{"formula": "surface-bound AlClI2 on aluminum-terminated Ni2Al3(10-11)", "xc": "detailed balance with unit sticking on RPBE//rev-vdW-DF2", "remark": "the same calculation in rev-vdW-DF2 missed its lab check on binding energies", "log10 of the desorption rate constant in s⁻¹ (200 °C)": -2.9, "log10 of the desorption rate constant in s⁻¹ (300 °C)": 0.5, "log10 of the desorption rate constant in s⁻¹ (400 °C)": 2.9}
{"formula": "perovskite-type KNbO3", "case": "(111)-oriented film under 0% biaxial strain, space group Cm", "xc": "DD-PBE0 on r2SCAN+rVV10 geometries", "remark": "not checked against measurements; functionals give different space groups", "calculated band gap [eV]": 3.70}
{"formula": "clean m-ZrO2(-111)", "case": "C atom (bonded to 3 H and N; C-N 1.43 Å; one of 7 alike) of intact adsorbed Sn(NMe2)4, coverage 0.75 × 10¹⁴ cm⁻²", "xc": "r2SCAN+rVV10", "shortest bond length C-H [Å]": 1.09, "longest bond length C-H [Å]": 1.11, "height above the adsorbate-free surface's top heavy atom [Å]": 2.0}
{"formula": "amorphous Ga-Zn oxide (Ga:Zn = 5:1)", "case": "O atom (neighbours Ga at 1.83 Å (which has 5 O), Ga at 1.86 Å (4 O), Ga at 1.92 Å (4 O); 2.37 Å from the defect) at an O vacancy holding one H (charge -1; as H on metal; the missing O was bonded to 2 Ga and 1 Zn; nearest metals Ga at 1.4 Å, Ga at 1.8 Å, Zn at 2.8 Å, Ga at 3.2 Å and Ga at 3.3 Å)", "xc": "DFT (r2SCAN)", "remark": "not checked against measurements; a learned potential made the glass; metals trap two of the electrons; without the cell's charged background, about 0.2 eV higher per unit of positive charge; with the core hole its sign may differ", "initial-state O 1s binding-energy shift (relative to its element's mean in the defect-free film) [eV]": -0.29, "initial-state O 1s binding-energy shift (relative to the same atom without the defect) [eV]": -1.23}
{"formula": "cubic ordered Ga0.25Al0.75P", "sg": "P-43m, cubic", "case": "C_Al, alloy with ordered site occupancies", "xc": "hybrid DFT (HSE06)", "remark": "a charge may not be stable; this method missed its lab check on levels", "emission width at 300 K (hole capture at charge 0) [eV]": 0.54}
{"formula": "amorphous In-Ga-Zn-O (In:Ga:Zn = 1:3:6)", "case": "O atom (bonded to 1 In and 3 Zn; 3.50 Å from the defect) at an O vacancy (charge +2; the missing O was bonded to 1 Ga and 3 Zn; nearest metals Zn at 2.0 Å, Zn at 2.1 Å, Zn at 2.1 Å, Ga at 2.5 Å and Zn at 3.2 Å)", "xc": "DFT (r2SCAN)", "remark": "such values missed their lab check; a learned potential made the glass", "quadrupole coupling C_Q of ¹⁷O [MHz]": 1.59, "field-gradient asymmetry η": 0.44}
{"formula": "bare GaAs(001)-β2(2×4)", "case": "neutral N atom on As's site, A = 2.55 nm² per surface cell", "xc": "r2SCAN+rVV10", "mean length of the N atom's bonds to the host (in the top atomic layer) [Å]": 1.91, "mean length of the N atom's bonds to the host (in the third atomic layer (a fourfold site)) [Å]": 2.02, "mean length of the N atom's bonds to the host (in the third atomic layer (a threefold site next to one anion)) [Å]": 1.91, "mean length of the N atom's bonds to the host (in the fifth atomic layer) [Å]": 2.04, "mean length of the N atom's bonds to the host (in the seventh atomic layer) [Å]": 2.05}
{"formula": "a single Ag adatom on bare WC(0001), ending in W", "xc": "transition-state theory on rev-vdW-DF2 with r2SCAN+rVV10's prefactor", "remark": "the same calculation in r2SCAN+rVV10 missed its lab check on barriers", "rate per path of hopping in the easiest direction (25 °C) [s⁻¹]": 5.3e+09, "rate per path of hopping in the easiest direction (100 °C) [s⁻¹]": 1.6e+10, "rate per path of hopping in the easiest direction (250 °C) [s⁻¹]": 6e+10}
{"formula": "antiparallel bilayer of GaSe-type AlSe on SnS2 sliding from AbC AccA to AbC BaaB stacking", "case": "stacking listed bottom to top, anions in uppercase, layers strained to a common in-plane lattice constant", "xc": "r2SCAN+rVV10", "remark": "not checked against measurements", "sliding barrier (out of AbC AccA stacking) [meV per unit cell]": 16.32, "sliding barrier per area (out of AbC AccA stacking) [meV/Å²]": 1.378, "sliding barrier (out of AbC BaaB stacking) [meV per unit cell]": 11.37, "peak interlayer shear stress (out of AbC AccA stacking) [MPa]": 303}
{"formula": "gaseous Mo(iPr)Cl5", "case": "name: pentachloro(isopropyl)molybdenum", "xc": "G0W0@ωB97X-D3(BJ)//ωB97X-D3(BJ)", "remark": "not checked against measurements", "binding energy of occupied level 1 (counted from the highest, with levels of like energy grouped) [eV]": 9.6, "binding energy of occupied level 2 (counted from the highest, with levels of like energy grouped) [eV]": 10.3, "binding energy of occupied level 3 (counted from the highest, with levels of like energy grouped) [eV]": 10.5, "binding energy of occupied level 4 (counted from the highest, with levels of like energy grouped) [eV]": 10.9, "binding energy of occupied level 5 (counted from the highest, with levels of like energy grouped) [eV]": 11.2, "binding energy of occupied level 6 (counted from the highest, with levels of like energy grouped) [eV]": 11.9}
{"formula": "Sr adatom on a free-standing 1H-WS2 monolayer containing a single top-layer S vacancy", "case": "landing site when arriving from above", "xc": "r2SCAN+rVV10", "shortest Sr-S distance [Å]": 3.24}
{"formula": "B_Si–H near the SiO2-on-Si(001) interface, model 3", "case": "at a depth of 7.7 Å in the Si from interface 1", "xc": "DFT (r2SCAN)", "remark": "one site in one model; shallow levels aren't counted", "stable charge across the gap of Si [e]": 0.00}
{"formula": "cell of 16 CaO formula units in the NaCl structure with 1 Be substituting for Ca", "case": "R3m, stress-free, axes a_pc ≤ b_pc ≤ c_pc", "xc": "r2SCAN+rVV10", "remark": "this method missed its lab check", "soft-mode frequency along a [cm-1]": 274, "soft-mode frequency along b [cm-1]": 274, "soft-mode frequency along c [cm-1]": 274, "soft-mode share of the ionic permittivity along a": 0.17, "soft-mode share of the ionic permittivity along b": 0.17, "soft-mode share of the ionic permittivity along c": 0.17}
{"formula": "amorphous In-Ga-Zn-O (In:Ga:Zn = 2:1:1)", "case": "O atom (bonded to 2 In, 1 Ga and 1 Zn; 3.93 Å from the defect) at interstitial H (charge -1; as a hydroxyl; nearest metals Zn at 2.6 Å, Ga at 2.7 Å, In at 2.7 Å, In at 2.7 Å and Zn at 3.1 Å)", "xc": "DFT (r2SCAN)", "remark": "such values missed their lab check; a learned potential made the glass; it may ionize in a larger cell; metals trap two of the electrons, and in HSE06 such forms are almost never as stable as charge +1", "quadrupole coupling C_Q of ¹⁷O [MHz]": -2.57, "field-gradient asymmetry η": 0.58}
{"formula": "amorphous HfO2 with a surface OH density of 6.7 nm⁻²", "case": "Zr atom (in C9H17N2Zr; bonded to 2 N and 5 C, and to 2 O of the surface) of the adsorbed product of the step O-H* + ZrCp(NMe2)3 → O-Zr(C5H5)(NMe2)2* + HNMe2, coverage 0.84 × 10¹⁴ cm⁻²", "xc": "PBEsol ΔSCF on r2SCAN+rVV10 geometries", "remark": "not checked against measurements; one small patch, and a learned potential made the glass; the product may have lower forms; less sure for a transition metal in a compound", "core-level Zr 3d5/2 binding-energy shift (relative to Zr bonded to 3 N and 5 C in gaseous ZrCp(NMe2)3) [eV]": -0.05}
{"formula": "loss of one H atom from adsorbed HCOOH to the Mo(110) surface, leaving COOH* and H*, at a (CH3)3CN precoverage of 2.9 per nm²", "case": "in-plane cell area 1.75 nm²", "xc": "rev-vdW-DF2", "remark": "not checked against measurements", "reaction energy (each species adsorbed separately) [eV]": -0.73}